Calculated properties

According to transition-state theory on r2SCAN+rVV10, the reaction Si-N + H2 → Si-H + H-N of one molecule with one Si-N bond in non-crystalline SiCN hydrogenated to 39 at.% H (cell formula Si36N22C28H54) (at one 1.79 Å bond picked for a low transition state, with the attacked Si bonded to 1 N and 3 C, and the leaving N to 3 Si at angles of 106° and 115° to the bond) (remark: not checked against measurements; the glass is a bond-switching model; other bonds change too; may be several orders of magnitude too high; the highest of 2 saddles; rough, as the saddle's unstable mode wasn't resolved; no tunnelling or back reaction) has a log10 of the reaction rate constant k in s⁻¹ at 25 °C, starting from the molecular precursor state beside the bond of -22.7 and a log10(r/s⁻¹) for the per-bond rate r at 25 °C and an equilibrium gas pressure of 1 bar of -24.1.
At the BEEF-vdW + harmonic transition-state theory on rescaled rev-vdW-DF2 geometries and vibrations level, O migration toward the interior of θ-CuAl2 at its Al-terminated (001) surface (1.4 O atoms/nm², from its most stable site up to 2.15 Å deep to that 2.15 to 5 Å deep) (remark: not checked against measurements) shows a common logarithm of the first-order rate constant (s⁻¹) at 200 °C of 1.6, a common logarithm of the first-order rate constant (s⁻¹) at 300 °C of 3.6 and a common logarithm of the first-order rate constant (s⁻¹) at 400 °C of 5.0.
According to transition-state theory on r2SCAN+rVV10, the reaction Si-C + H2 → Si-H + H-C of one molecule with one Si-C bond in Si28B24N54C8H10 model of amorphous SiBCN with 8 at.% hydrogen (at one 1.77 Å bond picked for a low transition state and for a low product, with the attacked Si bonded to 2 N and 1 C, and the leaving C to 1 B and 2 Si at angles of 110° and 117° to the bond) (remark: not checked against measurements; the glass is a bond-switching model; other bonds change too; this glass's gap and easiest reactions may be those of defects; the attacked bond doesn't fully break; no tunnelling or back reaction) has a log10 of the reaction rate constant k in s⁻¹ at 400 °C, starting from the molecular precursor state beside the bond of 3.0, a log10(r/s⁻¹) for the per-bond rate r at 400 °C and an equilibrium gas pressure of 1 bar of -0.2, a log10 of the reaction rate constant k in s⁻¹ at 900 °C, starting from the molecular precursor state beside the bond of 5.8 and a log10(r/s⁻¹) for the per-bond rate r at 900 °C and an equilibrium gas pressure of 1 bar of 2.5.
According to transition-state theory on r2SCAN-D4//PBE0-D3(BJ) with Lindemann falloff, the gas-phase reaction SiBr3CH3 → SiBr2CH2 + HBr (remark: the same calculation in ωB97M-V missed its lab check on main-group rates; the saddle lies below the separated products) has a base-10 logarithm of the reaction rate constant in s⁻¹ at 300 °C in N2 at 100 Pa of -13.4.